ZrMn4In (F-43m), parallel (FM) spin order / hybrid DFT (HSE06) / computed band gap 0.0 eV
LaAu5 (P6/mmm), on the lattice of PuAu5 / DFT (r2SCAN) / computed band gap 0.0 eV